Simulation summary

compound	space group	theory	ρλ product along the least favorable axis [×10⁻¹⁶ Ω m²]
tetragonal Ca2RuGaN	P4/mmm, no. 123	DFT-r2SCAN	21.0